DFT results

Crystal; Case; Functional; Remark; Sphere-projected s population difference for the same atom (defective minus defect-free)
a-InGaZnO4 at a low density of 5.24 g/cm³; "Zn atom (with a share of the trapped electrons; neighbours O at 1.90, 1.93, 1.97 and 2.24 Å; nearest metal Ga at 3.19 Å; 2.46 Å from the defect) at an O vacancy (charge 0; the missing O was bonded to 2 In and 2 Zn; nearest metals In at 1.8 Å, In at 2.2 Å, Zn at 2.5 Å and Zn at 2.6 Å)"; r²SCAN; a learned potential made the glass; 0.05